Simulation summary

| crystal | symmetry | case | method | remark | result |
|---|---|---|---|---|---|
| alpha-Al2O3 | R-3c | Os on Al's site, charge +1, spin 1, about C1 symmetry, nucleus: O with 3 Al at 1.90 to 2.07 Å and 1 Os at 1.98 Å, 1.98 Å from the atom with the most spin | HSE | not fully relaxed | a_iso(¹⁷O) -2.72 MHz; uniaxial hyperfine constant b of the oxygen-17 nucleus (A∥ = a + 2b) 3.75 MHz; integrated spin magnetization in the atom's Voronoi volume 0.086 electrons; PAW-sphere s spin population of the atom 0.001 electrons; p-projected spin magnetization within the atom's PAW sphere 0.046 electrons |
| bilayer of H-WSTe (Te-W-S from the bottom) on H-WSTe (S-W-Te from the bottom) sliding from AbA BcB to AbA CaC stacking | - | stacking written from the bottom layer up, anion sites capitalized | r2SCAN+rVV10 | not checked against measurements | fixed lattice constant (a = a_monolayer) 3.350 Å; magnitude of the electrostatic potential step across a lone H-WSTe layer on this lattice 1.459 V; change in the electrostatic potential discontinuity, top-side minus bottom-side vacuum 34.4 mV; reversible 2D polarisation P_⊥ (half the absolute change in perpendicular dipole moment per unit area) 0.152 pC/m; binding energy between the layers 21.40 meV Å⁻²; energy barrier for interlayer sliding 12.33 meV per unit cell |